Simulation summary

formula, system, theory, remark, "E⊥ in the film (normal to the film plane, negative if opposing P) [MV/cm]"
ferroelectric Pca2_1 ZrO2(001) film sandwiched between W(110) electrodes under short-circuit conditions, "8 cation planes thick, bcc W strained to fit the film, abrupt single-domain model, polarization counted from cubic fluorite, with 1/2 F added for each outermost cation at its top interface, polarized away from the top interface", RPBE on r2SCAN+rVV10 geometries, not checked against measurements, 3.2
ferroelectric Pca2_1 Hf0.5Zr0.5O2(001) film sandwiched between Mo(110) electrodes under short-circuit conditions, "8 cation layers thick, ordered alloy, bcc Mo strained to match the film, abrupt single-domain model, polarization referenced to cubic fluorite, top interface with all outermost cations replaced by Sc and 1/2 O removed per outermost cation, polarization pointing away from that interface", PBEsol on r2SCAN+rVV10 geometries, not checked against measurements, -5.6
a shorted capacitor of wurtzite Al0.86Sc0.14N (0001) between Mo-ended MoN(0001) electrodes, "8 cation planes thick, ordered alloy with zigzag chains of the rarer cation, NiAs-type MoN strained to fit the film, abrupt single-domain model", LDA on r2SCAN+rVV10 geometries, not checked against measurements, 3.2
zero-bias junction of FE HfO2(001) (Pca2_1) with Ti-terminated TiN(111) on both sides, "8 cation planes thick, rock-salt TiN strained to fit the film, abrupt single-domain model, polarization counted from cubic fluorite, with 1/2 O added and 1/2 H added for each outermost cation at its top interface, polarized toward the top interface", r2SCAN+rVV10, not checked against measurements, 0.2
shorted ferroelectric capacitor of (001)-oriented HfO2 (space group Pca2_1) with LaO-terminated LaNiO3(001) electrodes, "8 cation planes, Pm-3m perovskite LaNiO3 strained to fit the film, abrupt monodomain, fluorite (cubic) polarization reference", RPBE on r2SCAN+rVV10 geometries, not checked against measurements; the electrode is strained by up to 6.6%; an electrode reconstructed, -1.8
"capacitor stack at 0 V (film: wurtzite Al0.86Sc0.14N (0001), both electrodes: N-terminated WN (0001))", "WN of NiAs structure type constrained to the film's in-plane cell, ordered alloy 8 cationic layers thick with minority cations along zigzag chains, one domain, sharp interfaces", TASK on r2SCAN+rVV10 geometries, not checked against measurements; an electrode reconstructed, 2.2
short-circuited NiSi2(001)/ZrO2(001)/NiSi2(001) capacitor with a ferroelectric Pca2_1 film and Si-terminated electrodes, "monodomain ferroelectric 8 cation layers thick, NiSi2 (CaF2 structure) constrained to its in-plane lattice, abrupt interfaces, polarization with respect to Fm-3m fluorite", LDA on r2SCAN+rVV10 geometries, not checked against measurements; the electrode is strained by up to 5.8%; an electrode reconstructed, 0.2
ferroelectric Pca2_1 HfO2(001) film sandwiched between Mo(110) electrodes under short-circuit conditions, "8 cation planes thick, bcc Mo strained to fit the film, abrupt single-domain model, polarization counted from cubic fluorite, with 1/2 N added for each outermost cation at its top interface, polarized toward the top interface", r2SCAN+rVV10, not checked against measurements, -0.3